Calculated properties

Within DFT-HSE06, MgTiN2 in Fd-3m is found to have a computed band gap of 1.0 eV. Within DFT-r2SCAN, the (001) LuRh$_2$Cd$_2$ surface in I4/mmm is found to have a surface energy of 0.6 J/m². Within r2SCAN+rVV10, Rh$_3$PdIn$_4$ in I4/mmm is found to have a volume of 16 Å³ per atom. Within DFT-r2SCAN, Hf$_4$O$_7$(TeO$_3$) in P2$_1$ is found to have a mean surface energy of the equilibrium shape of 0.69 J/m², a share of the equilibrium shape on its main form of face of 57 % and a flatness of the equilibrium shape of 2.96.